CsPtO6I (space group P312) by r2SCAN → shear modulus (Hill average) 24.34 GPa, Young's modulus (Hill average) 64.14 GPa, elastic constant C11 154.0 GPa, elastic constant C12 80.58 GPa, elastic constant C13 20.45 GPa
AsCdK4P (space group No. 160) by PBEsol → volume 36.1 Å³ per atom
C7H6N2 (space group P21) by LDA → electron effective mass 3.14 electron masses
sulfurous anhydride (space group No. 41), +1% [010] uniaxial strain by evGW0@r²SCAN → calculated smallest direct gap 8.184 eV
BiGeSbSe4 (space group No. 6), Pm ordered phase, 67% dissimilar pairs by LDA → calculated band gap 0.23 eV
HfZrSnTe6 (space group R-3) by rev-vdW-DF2 → volume 31.3 Å³ per atom
Al3Cu4 (space group I4/mmm), -0.5% uniaxial strain along [001] by r2SCAN → volume 12.8 Å³ per atom
Bi5S4Si (space group No. 87) by HISS → volume 25.9 Å³ per atom